Simulation summary

At the rev-vdW-DF2 level, HNEt2 adsorbed on bare Rh(111) (coverage 1.01 per nm², intact) shows a shortest bond from adsorbate N to surface Rh of 2.18 Å.